{"compound": "neutral I atom interacting with a neutral Hg atom in vacuum", "system": "lowest-energy state found, with respect to the isolated atoms", "method": "scalar-relativistic PBE0", "remark": "not checked against measurements", "interaction potential at an internuclear distance of 2.6 Å [eV]": -0.654}